DFT results

Hf₂Ag₃LiBa₄S₁₀ in P1, No. 1 was studied in PBE0, where its calculated band gap equals 2.2 eV.
Ag substituting for Pb in PbHgSSe in P3m1 (1 in 9) was studied in r²SCAN, where its substitution energy equals 1.6 eV.
The (001) surface of La5PSb4 in I4/mmm (15.9 Å film) was studied in r2SCAN+D4, where its surface energy equals 0.6 J/m2.
HfNiGe2 in Pmn21 was studied in MACE-MPA-0 (machine-learned potential), where its volume equals 16 Å³/atom.
A neutral platinum vacancy (V_Pt) in PtRh₂Fe in P4/mmm, No. 123 (supercell size: 32 atoms, reference: pure elements) was studied in SOGGA (remark: doubtful: it includes the strain energy of another functional's geometry), where its formation energy equals 3.2 eV.
IrBiS in P213 was studied in PBEsol, where its formation energy equals -0.3 eV/atom.
Within PBEsol, Zn₂ZrY(110) surface in P4/mmm, No. 123 (9.6-Å-thick slab) is found to have a work function of 3.6 eV.
A sheet of ZrPtSe2Te2 in Cm (1 layer) was studied in LDA (remark: doubtful: it includes the strain energy of another functional's geometry), where its formation energy equals -0.7 eV/atom.
The (100) surface of Cs2PbCl2At2 in I4/mmm (14.1 Å film) was studied in HSE06, where its calculated band gap equals 3.0 eV.
Within PET-MAD-S 1.6 (machine-learned potential), Al₂Ta₅TiC₄ in P3̄m1, No. 164 is found to have a bulk modulus of 150 GPa.
AlZn₃V₃ in P6₃/m, No. 176 was studied in PET-OMAD-S (machine-learned potential), where its lowest optical phonon at the zone centre (negative if imaginary) equals 80.01 cm⁻¹.
Within PBEsol, Al₃Sc₅ in I4/mmm, No. 139 is found to have a lowest optical phonon at the zone centre (negative if imaginary) of 134.9 cm⁻¹.
Within HSE06, silver substituting for copper (Ag_Cu) in CuPd₂Sc in P4/mmm, No. 123 (substituted fraction x = 1/8) is found to have a density of states within about 0.4 eV of the Fermi level of 0.288 states/eV per atom.
Within r2SCAN0, MnSn4Te2Se3 in Cm is found to have a magnetic moment of 0.5 μB/atom.
A neutral neptunium vacancy (V_Np) in Al₂Np in Fd3̄m, No. 227 (Np-rich case, periodic cell with 24 atoms) was studied in PBEsol, where its formation energy equals 1.3 eV.
Within PET-OMat-S (machine-learned potential), GaAgPd₂ in P4/mmm, No. 123 is found to have an elastic constant C44 of 55.62 GPa, a Poisson's ratio (Hill average) of 0.351, a longitudinal speed of sound in a polycrystal of 4.135 km/s, a transverse speed of sound in a polycrystal of 1.983 km/s and an elastic Debye temperature of 265.1 K.